DFT results

According to rev-vdW-DF2//r²SCAN+rVV10, the etch step (*O)3Si(OH) + H2O(g) → (*O)2Si(OH)2 + *OH (H2O breaking the Si-O back bond, with a neighbouring group of the surface as the proton's relay) on α-quartz SiO2(10-10) with a vicinal silanol density of 7.6 nm⁻² (1.31 nm² cell) (remark: r2SCAN+rVV10 missed its lab check on barriers) has an activation barrier (from the adsorbed state) of 2.38 eV, a transition-state energy (relative to the separated reactants) of 1.77 eV and a reverse barrier of 0.35 eV. According to r²SCAN+rVV10, the reaction O-H* + WCl6 → O-WCl5* + HCl (first ligand exchange) on (0001) surface of α-Al2O3, hydroxylated with 15.3 bridging OH per nm² (1.37 nm² cell) (remark: this method missed its lab check on barriers; a higher saddle may lie on the way; the saddle covers only a later part of the step) has an activation barrier (from the start of the path) of 0.24 eV and a transition-state energy (relative to the separated reactants) of -0.65 eV. At the rev-vdW-DF2//r²SCAN+rVV10 level, the reaction NH2* → NH* + H* (decomposition of an adsorbed fragment; the group's H moves to a surface Si atom that is two bonds from its site, and its N atom bonds to a surface Si atom that is bonded to its site) at the two atoms of one dimer (Si-NH2 and Si-H) on otherwise clean Si(001)-2×1 (2.36 nm² cell) (remark: r2SCAN+rVV10 missed its lab check on barriers; a spin crossing wasn't calculated; its electronic state is in doubt) shows an activation barrier of 1.98 eV and a reverse barrier of 1.27 eV. According to RPBE//r²SCAN+rVV10, the ligand transfer F* + AlCl3 → Cl* + AlFCl2, which hands Cl to a top Hf atom (originally bonded to 5 F and 1 O) on amorphous HfO2 with 6.7 F/nm² (1.19 nm² cell) (remark: r2SCAN+rVV10 missed its lab check on barriers; a higher saddle may lie on the way; one patch of a glass that a learned potential made; the barrier may be largely the molecule's release from another site; the saddle may be that of another motion; the surface is metastable, as it has a lower form) has an activation barrier (from the adsorbed state) of 0.28 eV, a transition-state energy (relative to the separated reactants) of -0.33 eV, a reverse barrier (from the adsorbed products) of 0.51 eV and an overall barrier (largest rise from any state to a later one, desorption included) of 0.92 eV. At the HSE06-D3(BJ)//r²SCAN+rVV10 with a ωB97M-V cluster correction level, the etch step Cl2(g) → Cl (on its neighbour Ge) + Cl (on the site's own Ge), with the surface's Ge-Ge (the named bond) parted (the first reaction of Cl2 near the Ge-Ge back bond of (*Ge)2GeF2; once the site has reacted with 1 F2) on Ge(111), with one F on each top Ge atom (1.25 nm² cell) (remark: r2SCAN+rVV10 missed its lab check on barriers; an adsorbed atom starts beneath the surface; another bond may react more easily) shows an activation barrier (from the adsorbed state) of 1.52 eV, a transition-state energy (relative to the separated reactants) of 1.30 eV, a reverse barrier of 2.79 eV and an overall barrier (largest rise from any state to a later one) of 1.52 eV. At the r²SCAN+rVV10 level, the etch step Cl2(g) → Cl (on 1 As) + Cl (on 1 In) (Cl2 breaking its Cl-Cl bond) on clean InAs(110) surface (1.57 nm² cell) (remark: not checked against measurements; no saddle was found) shows an activation barrier (from the start of the path) of 0.00 eV. According to r²SCAN+rVV10, the ligand transfer F* + SiCl2(CH3)2 → Cl* + SiFCl(CH3)2, which hands Cl to a top Ga atom (originally bonded to 5 F) on amorphous GaF3 model (1.39 nm² cell) (remark: this method missed its lab check on barriers; one site of one small amorphous model) has an activation barrier (from the adsorbed state) of 0.34 eV, a transition-state energy (relative to the separated reactants) of -0.33 eV and a reverse barrier (from the adsorbed products) of 0.91 eV. According to RPBE//r²SCAN+rVV10, the reaction In(CH3)2* → InCH3* + CH3* (decomposition of an adsorbed fragment; the group's CH3 moves to a surface Ga atom that is three or more bonds from its site, and its In atom bonds to a surface As atom that is two bonds from its site) at two bonded surface atoms (Ga-CH3 and As-In(CH3)2) on otherwise clean GaAs(110) (1.35 nm² cell) (remark: r2SCAN+rVV10 missed its lab check on barriers; the saddle covers only part of the step; the surface rearranged as it relaxed) has an activation barrier (from the start of the path) of 0.36 eV. At the rev-vdW-DF2//r²SCAN+rVV10 level, the etch step *TaO + *F → TaOF(g) (the Ta is an adatom, and takes F from the terrace) on Ta(110) bearing 7.3 terrace F per nm² (1.23 nm² cell) (remark: not checked against measurements) shows an activation barrier of 0.43 eV, a reverse barrier (from the adsorbed products) of 0.40 eV and an overall barrier (largest rise from any state to a later one, desorption included) of 4.95 eV. At the RPBE//r²SCAN+rVV10 level, the reaction O-H* + TiCl4 → O-TiCl3* + HCl (first ligand exchange) on 4H-SiC(0001) with 1 ML OH (one per top Si) (0.98 nm² cell) (remark: r2SCAN+rVV10 missed its lab check on barriers; a higher saddle may lie on the way; on the hexagonally stacked one of this polytype's two terraces) shows an activation barrier (from the adsorbed state) of 1.86 eV, a transition-state energy (relative to the separated reactants) of 2.09 eV, a reverse barrier (from the adsorbed products) of 1.22 eV and an overall barrier (largest rise from any state to a later one, desorption included) of 2.09 eV. At the rev-vdW-DF2//r²SCAN+rVV10 level, the reaction C(CH3)3* → H* + CH2C(CH3)2(g) (β-hydride elimination; the group's β H atom goes to a surface As atom that is two bonds from its site) at the two atoms of one dimer (As-C(CH3)3 and bare As) on otherwise clean AlAs(001)-c(4×4)β (the dimer is the middle one of its block, 1.28 nm² cell) (remark: not checked against measurements; a higher saddle may lie on the way; the saddle covers only part of the step) shows an activation barrier of 1.20 eV and a reverse barrier (from the adsorbed products) of 0.33 eV. At the rev-vdW-DF2//r²SCAN+rVV10 level, the ligand transfer F* + SiHCl(CH3)2 → Cl* + SiHF(CH3)2, which hands Cl to a top Si atom (originally bonded to 3 N and 1 F) on β-Si3N4(0001) with 6.0 F and 6.0 NH per nm² (1.50 nm² cell) (remark: r2SCAN+rVV10 missed its lab check on barriers) shows an activation barrier (from the adsorbed state) of 2.19 eV, a transition-state energy (relative to the separated reactants) of 1.75 eV, a reverse barrier (from the adsorbed products) of 1.93 eV and an overall barrier (largest rise from any state to a later one, desorption included) of 2.19 eV.